Computed values

At the r2SCAN+rVV10 level, a single Mg atom adsorbed on W(100) (remark: the slab's magnetism may be an artefact) shows a dTS(ad–W), shortest, lowest-barrier hop of 2.81 Å, a Δz from the clean surface's topmost atom, at the saddle point of the hop with the lowest activation energy of 2.14 Å, a Bader charge in the transition state (TS) of the easiest hop of 0.97 e and an unsigned Hirshfeld spin moment of the adatom in the transition state for the easiest hop of 0.01 μB.